DFT results

Q: What does r²SCAN give for La2GaGe3 (Fmmm, no. 69)?
A: The states at the Fermi level is 0.45 per eV per atom.

Q: What does r²SCAN give for ScZr2Bi (Cmcm)?
A: The states at the Fermi level is 0.92 per eV per atom.

Q: What does r²SCAN give for Sc3SbPO (P21/m, no. 11)?
A: The states at the Fermi level is 0.39 per eV per atom.

Task: estimate the r²SCAN result for Y2Pd7Al12 (P-6).
Answer: states at the Fermi level 0.20 per eV per atom